DFT results

monoclinic Cs4H2BrCl (space group P2/m) | r²SCAN+rVV10 | mean Cs Bader volume 41.6 Å^3 | mean H Bader volume 21.9 Å^3 | mean Br Bader volume 46.0 Å^3 | mean Cl Bader volume 39.6 Å^3
Rb2Ga2Te3 (space group C2/m) | r²SCAN+rVV10 | number of 4p electrons per rubidium atom in filled states 6.0 | occupied Rb 4p band centre relative to the VBM -11.38 eV | number of 4s electrons per gallium atom in filled states 1.2 | occupied Ga 4s band centre relative to the VBM -6.34 eV | number of 4p electrons per gallium atom in filled states 1.9 | number of 5s electrons per tellurium atom in filled states 1.7
Mg6Zn2Sn (space group Immm) | DFT-r2SCAN | absorption cross section per unit volume of a small sphere in water from 400 to 700 nm 8.2 μm²/μm³ | absorption cross section per unit volume of a small sphere in water from 700 to 1350 nm 2.3 μm²/μm³
trigonal Cu2CaSrGe2 (space group P-3m1) | DFT-r2SCAN | logarithmic volume derivative of the magnetic moment -10.7 | inverse volume compressibility 54.2 GPa
La4AsSe3 (space group Pm-3m) | r²SCAN+rVV10 | mean La Bader volume 23.3 Å^3 | mean As Bader volume 35.4 Å^3 | mean Se Bader volume 32.8 Å^3
tetragonal Al2AgPtLa (space group P4/nmm) | DFT-r2SCAN | CIE 1976 lightness 79 | colour parameter a* 4 | b* 2 | C* 4
KCmNb6Cl18 (space group R3) | r²SCAN+rVV10 | occupied Nb 4d band centre relative to the VBM -3.20 eV | number of 3p electrons per chlorine atom in filled states 5.3 | occupied Cl 3p band centre relative to the VBM -4.40 eV
CsKRuF6 (space group Cm) | DFT-r2SCAN | magnetic moment per atom 0.00 μB per atom
trigonal Sn2Ni2ScLa (space group P-3m1) | DFT-r2SCAN | La 5d partial density of states at the Fermi level per eV per La atom 0.58 | La 4f partial density of states at the Fermi level per eV per La atom 0.064 | Sc 3d partial density of states at the Fermi level per eV per Sc atom 0.30 | Ni 3d partial density of states at the Fermi level per eV per Ni atom 0.41 | Sn 5s partial density of states at the Fermi level per eV per Sn atom 0.010 | Sn 5p partial density of states at the Fermi level per eV per Sn atom 0.28
orthorhombic C2H5Cl3O (space group Pca21) | r²SCAN+rVV10 | formation energy from the elements -0.43 eV atom⁻¹
monoclinic BiLaK2S4 (space group P2/m) | r²SCAN+rVV10 | cell volume per atom 27.7 Å3/atom
Hf2CrNi9 (space group P4/mmm) | DFT-r2SCAN | DOS at the Fermi level 0.63 per eV per atom